DFT results

When the elementary step Ru(CO)2* → Ru(CO)* + CO* on Ru(0001) in the presence of 7.9 preadsorbed CO per nm² (1.02 nm² surface supercell) is calculated with rev-vdW-DF2 (remark: this method missed its lab check on clean surfaces' barriers; the barrier may be too high, as the path starts above the reactants' lowest state), the energy of the transition state less that on the clean surface, both relative to the gas is 1.52 eV.
When Pbca ZrO2 with 12.5% V on the cation sublattice and 3.12% of the cation sites left vacant for charge compensation (0 GPa, Zr27V4O64 quasirandom supercell, single configuration) is calculated with HSE06 on r²SCAN+rVV10 geometries (remark: not checked against measurements), the calculated band gap (counting any defect levels) is 3.1 eV.
We ran detailed balance with unit sticking on rev-vdW-DF2 on single-atom I adsorbate on the mixed Si+Ti termination of Ti5Si3(0001) (remark: this method missed its lab check on binding energies; the program warned about an electronic state) and found that its log10 of the desorption rate constant in s⁻¹ (200 °C) is -28.8, its log10 of the desorption rate constant in s⁻¹ (300 °C) is -21.3 and its log10 of the desorption rate constant in s⁻¹ (400 °C) is -16.1.
We ran r²SCAN+rVV10 on one platinum atom on free-standing graphene with a six-atom hole (one ring) whose 6 rim atoms each carry one hydrogen atom (at its adsorption site) (remark: this method missed its lab check) and found that its distance from the sheet's mid-plane is 2.04 Å.
When the gas-phase dissociative electron attachment e⁻ + Mo(O)Et → MoO + C2H5⁻ is calculated with CCSD(T)//ωB97X-D3(BJ) (remark: not checked against measurements; some of this molecule's thresholds have a large triples correction), the thermochemical threshold energy at 0 K is 2.96 eV.
We ran rev-vdW-DF2 on adsorbed CH3CNCH3 on Cu(111) (remark: this method missed its lab check) and found that its formation energy (against CH4(g), NH3(g) and H2(g)) is 3.27 eV.
When Pd2Al3 in P-3m1 (stoichiometric crystal) is calculated with PBEsol + transition-state theory with r²SCAN vibrations (remark: the same calculation in r2SCAN missed its lab check on diffusion in compounds; a lower path may exist), the Arrhenius activation energy at 300 °C of the net-transport (not tracer) diffusivity of Pd (along c) is 3.35 eV, the log10 of the net-transport (not tracer) diffusivity of Pd in cm²/s at 100 °C (along c) is -45.1, the log10 of the net-transport (not tracer) diffusivity of Pd in cm²/s at 300 °C (along c) is -29.3 and the log10 of the net-transport (not tracer) diffusivity of Pd in cm²/s at 400 °C (along c) is -25.0.
When the reaction O-SiH3* + H2O → O-SiH2(OH)* + H2 (co-reactant's ligand exchange; following O-H* + SiH3(NiPr2) → O-SiH3* + HNiPr2; the grafted Si is bonded to one O of the surface) on amorphous SiO2 surface bearing 4.1 OH groups per nm² (surface cell area 1.45 nm²) is calculated with ωB97M-V//r²SCAN+rVV10 with a CCSD(T) cluster correction (remark: r2SCAN+rVV10 missed its lab check on barriers; one patch of a glass that a learned potential made), the activation barrier (from the adsorbed state) is 1.46 eV, the transition-state energy (relative to the separated reactants) is 0.85 eV and the reverse barrier (from the adsorbed products) is 2.13 eV.
We ran scalar-relativistic r²SCAN on an isolated pair of neutral Kr and Xe atoms (lowest electronic state found, spin-unrestricted) and found that its net number of unpaired spins (3.5 Å apart) is 0.00 and its net number of unpaired spins (3.75 Å apart) is 0.00.
When the elementary step CH3N* → CH2N* + H* on the Si-terminated (011) surface of IrSi (axes b < a < c) is calculated with RPBE//rev-vdW-DF2 (remark: not checked against measurements), the reaction energy (each species adsorbed separately) is -0.29 eV.
When the reaction O-[C3H9Si]* + Hf(MeCp)2Me(OMe) → O-Hf(MeCp)2(OMe)* + [C3H9Si]Me (Hf(MeCp)2Me(OMe) = methoxo(methyl)bis(methylcyclopentadienyl)hafnium) at a full inhibitor layer of (dimethylamino)trimethylsilane (bound by SiMe3(NMe2) + H* → SiC3H9* + C2H7N; 2.5 per nm²) on a-HfO2 with an OH site density of 6.7 sites/nm² (1.19 nm² surface unit cell, gas-phase pressure of 10 Pa) is calculated with transition-state theory on rev-vdW-DF2//r²SCAN+rVV10 (remark: not checked against measurements; a higher saddle may lie on the way; a spectator ligand has slipped on or left its metal; an unconfirmed saddle; one patch of a glass that a learned potential made; with estimated vibrations), the log10 of the rate constant of the reaction from the adsorbed state in s⁻¹ (250 °C) is -23.9.
When an O atom (bonded to 1 In and 2 Ga; 2.32 Å from the defect) at interstitial H (charge +1; as a hydroxyl; nearest metals Ga at 2.4 Å, Zn at 2.5 Å, Zn at 2.7 Å, Zn at 2.8 Å and Ga at 3.0 Å) in amorphous InGaZnO4 is calculated with LAK on r²SCAN geometries (remark: such values missed their lab check; a learned potential made the glass), the quadrupole coupling C_Q of ¹⁷O is 5.00 MHz.
We ran optB88-vdW//rev-vdW-DF2 on Al(Me-AMD)(CH3) adsorbed on Al/Rh-terminated RhAl(110) (Me-amd: N,N'-dimethylacetamidinate) (remark: the same calculation in rev-vdW-DF2 missed its lab check) and found that its formation energy (against Al(s), CH4(g), NH3(g) and H2(g)) is 1.75 eV.
When a complex of a hydrogen interstitial defect and antisite oxygen on the nitrogen sublattice in sinoite (disilicon dinitride oxide) (charge 0, C1 symmetry, local vibrational mode: the highest of 2, mainly a stretch of Si-H) is calculated with r2SCAN meta-GGA, the share of the mode's kinetic energy (on the defect's H) is 0.97 and the share of the mode's kinetic energy (on a Si 1.46 Å from the defect's H) is 0.03.
When the aqueous cleavage of the Si-O bond of Si(CH3)3-OSiH3 (a cluster model of a low-k organosilicate) by HF with HCl (3 further explicit waters, etchant at 1 mol/L, its parts already together, direct path with no adduct) is calculated with PBE0-D3(BJ)/SMD//B3LYP-D4 (remark: this method missed its lab check), the Gibbs energy barrier at 25 °C (largest rise from the reactants or any minimum reached first) is 87.4 kJ/mol and the log10 of the Eyring rate per bond in s⁻¹ (25 °C, 1 mol/L of preassociated etchant) is -2.5.
We ran LDA on r²SCAN+rVV10 geometries on a zero-bias junction of w-AlN(0001) with N-terminated VN(111) on both sides (8 cation layers, mismatch taken up by straining the rock-salt VN, abrupt interfaces, no domain walls) (remark: the same calculation in HSE06 missed its lab check; the electrode is strained by up to 5.6%; an electrode reconstructed) and found that its electron barrier (interface that the polarization points away from) is 3.13 eV, its electron barrier (interface that the polarization points toward) is 3.61 eV, its hole barrier (interface that the polarization points away from) is 1.21 eV and its hole barrier (interface that the polarization points toward) is 0.73 eV.
When a neutral P atom on Ge's site in clean Ge(111) 2×2 surface with Ge adatoms (surface cell area 1.66 nm²) is calculated with r²SCAN+rVV10 (remark: this method missed its lab check), the segregation energy from the sixth atomic layer to an adatom's place (negative if favourable) is -0.02 eV, the segregation energy from the sixth atomic layer to the top atomic layer (a site that bears an adatom) (negative if favourable) is -0.44 eV, the segregation energy from the sixth atomic layer to the top atomic layer (a threefold site) (negative if favourable) is -0.89 eV, the segregation energy from the sixth atomic layer to the second atomic layer (negative if favourable) is -0.69 eV and the segregation energy from the sixth atomic layer to the third atomic layer (negative if favourable) is -0.34 eV.
We ran rev-vdW-DF2 on C2H5 adsorbed on Si-terminated TiSi(210) (axes b < c < a) and found that its shortest bond from adsorbate C to surface Si is 1.99 Å, its shortest bond from adsorbate C to surface Ti is 2.59 Å, its shortest bond from adsorbate H to surface Ti is 2.06 Å, its longest C-H bond length within the adsorbate is 1.13 Å and its C-C bond length within the adsorbate is 1.53 Å.
We ran DFT-LDA on wurtzite Al0.75Sc0.25N doped with 8.33% B on the cation sites ((0001) film, +2% biaxial strain, one Al32Sc12B4N48 SQS) (remark: the same calculation in r2SCAN+rVV10 missed its lab check) and found that its optical permittivity perpendicular to c is 5.33 and its optical permittivity along c is 5.57.
When a neutral Al atom interacting with a neutral Mn atom in vacuum (head-on impact, CM-frame energies, lowest electronic state obtained) is calculated with scalar-relativistic r²SCAN (remark: not checked against measurements), the distance of closest approach (at 1000 eV) is 0.4351 Å and the distance of closest approach (at 3000 eV) is 0.2866 Å.
We ran PBE0-D3(BJ) on gaseous Ir(tfac)3 (tfac: trifluoroacetylacetonato) and found that its dipole moment is 3.86 D, its HOMO energy is -6.62 eV, its calculated HOMO-LUMO gap is 4.51 eV, its zero-point energy is 719.4 kJ/mol, its standard entropy at 298 K is 818 J/(mol K) and its harmonic wavenumber of the strongest infrared band is 1659 cm-1.
We ran r²SCAN+rVV10 on the reaction Si-O + H2O → Si-OH + H-O of one molecule with one Si-O bond in fluorosilicate glass (SiOF) with 7% F (modelled as Si36F8O68) (at one 1.63 Å bond picked for a low transition state and for a low product, with the attacked Si bonded to 4 O, and the leaving O to 2 Si at an angle of 123° to the bond, at the transition state) (remark: the glass is a bond-switching model) and found that its Bader charge of the attacked Si is 3.26 e, its Bader charge of the leaving O is -1.56 e, its Bader charge of the molecule's O is -1.40 e and its Bader charge of the transferred H is 0.67 e.
When the reaction N-H* + PH2(tBu) → N-PH2* + isobutane (PH2(tBu) = (tert-butyl)phosphine) on a-Si3N4 with 4.3 NH2/nm² and 4.3 NH/nm² (1.16 nm² surface unit cell, gas-phase pressure of 10 Pa) is calculated with transition-state theory on ωB97M-V//r²SCAN+rVV10 (remark: r2SCAN+rVV10 missed its lab check on sticking probabilities; its edge-sharing tetrahedra may be unusually reactive; one patch of a glass that a learned potential made; the slab has a lower form; with estimated vibrations), the log10 of the rate constant of the reaction from the adsorbed state in s⁻¹ (250 °C) is -17.4.
We ran DFT-LDA on a (111) superlattice composed of the perovskites SrTiO3 and SrSnO3 (2 and 2 cation planes in turn, stress-free, space group Pc, pseudocubic axes a ≤ b ≤ c) (remark: the same calculation in PBEsol on the r2SCAN+rVV10 structure missed its lab check) and found that its optical permittivity along a is 5.05, its optical permittivity along b is 5.09 and its optical permittivity along c is 5.09.
We ran PBEsol on HSE06 geometries on a complex of a nitrogen interstitial defect and a carbon self-interstitial in 4H-silicon carbide (4H polytype, charge 0, spin 1/2, about C1 symmetry, nucleus: Si with 4 C at 1.85 to 1.90 Å, 2.76 Å from the atom with the most spin) (remark: this charge is never the stable one; the isotropic part lacks core polarization) and found that its isotropic ²⁹Si hyperfine coupling a is -116 MHz and its axial ²⁹Si hyperfine coupling b (A∥ = a + 2b) is -7.48 MHz.
We ran a mean-field microkinetic model on r²SCAN+rVV10//rev-vdW-DF2 (worse than guessing on published processes) on the thermal ALD cycle MoO2Br2 / purge / H2 / purge for Mo on Mo(110) (doses: 10 Pa for 2 s then 100 Pa for 10 s, with 5 s purges) (remark: this model missed its lab check; saturation is unsure, as dense layers rebuild the surface; no growth of Mo, with solid MoBr2 favoured; that may be false, as this functional puts deposition too far uphill) and found that its net Mo growth per cycle (100 °C) is 0.00 atoms/nm².
We ran ωB97M-V/SMD//B3LYP-D4 on Ge–H bond oxidation in GeH2(GeH3)-H (germanium cluster model) by aqueous peracetic acid (PAA) (etchant conc. 1 M, single-step oxidation, 3 added explicit H₂O) (remark: this method missed its lab check; the change with temperature is unreliable; B3LYP-D4 and ωB97M-V disagree, so the saddle may be misplaced; probably too high, as this functional overestimates saddles with a long O-O bond; ωB97M-V's barriers for Ge and SiGe are far above those from measured etch rates) and found that its Gibbs energy barrier at 80 °C (largest rise from the reactants or any minimum reached first) is 138.8 kJ/mol and its log10 of the Eyring rate per bond in s⁻¹ (80 °C, 1 mol/L of etchant) is -7.7.
We ran r2SCAN meta-GGA on HfO2 in the tetragonal P42/nmc phase with 3.12% scandium and 3.12% tantalum substitution on the cation sublattice (0 GPa, Hf30ScTaO64 quasirandom supercell, single configuration) (remark: the same calculation in r2SCAN+rVV10 missed its lab check; the tetragonal cell has distorted in this method) and found that its energy relative to the polar Pca21 phase is 76.2 meV per formula unit.
When the reaction Ru(acac)3* + H* → Ru(acac)2* + Hacac* on Al-terminated RuAl(100) (Hacac: acetylacetone (enol), acac: acetylacetonate) is calculated with RPBE//rev-vdW-DF2 (remark: this method puts whole depositions too far uphill), the reaction energy (each species adsorbed separately) is -3.81 eV.
When Au on Si's site next to interstitial F in diamond cubic Si in Fd-3m (charge -1, spin 1/2, about Cs symmetry, nucleus: Si with 3 Si at 2.31 to 2.33 Å and 1 Au at 2.34 Å, 4.03 Å from the atom with the most spin, mean of 2 alike) is calculated with PBEsol on HSE06 geometries (remark: a mean over unlike nuclei or directions; sensitive to the k-mesh), the net spin on the atom (in its Voronoi cell) is 0.049 electrons.
We ran rev-vdW-DF2 on the decomposition of adsorbed Al(CH3CH(CH2)CH3)3Cl to adsorbed Al(CH3CH(CH2)CH3)2Cl and adsorbed CH3CH(CH2)CH3 on Al3Ta(110) with Al termination (remark: this method missed its lab check; an earlier saddle may be higher; only an estimate, as no saddle converged; further bonds break past the saddle) and found that its activation barrier from the adsorbed reactant is 0.45 eV.
We ran ωB97M-V//ωB97X-D3(BJ) on the gas-phase dissociative ionization e⁻ + AlMe2(CH2Ph) → AlMe(CH2Ph)⁺ (rearranged) + CH3 + 2 e⁻ (remark: not checked against measurements) and found that its thermochemical threshold energy at 0 K is 9.24 eV.